We ran r2SCAN on YInSi [Cmcm] and found that its real permittivity ε′ at 633 nm is -4.3 and its optical dielectric constant (imaginary part, 633 nm) is 18.
We ran r2SCAN+rVV10 on strontium palladium bromide (Sr<sub>2</sub>PdBr) [P2<sub>1</sub>/m, #11] and found that its real permittivity ε′ at 633 nm is 0.56 and its optical dielectric constant (imaginary part, 633 nm) is 6.2.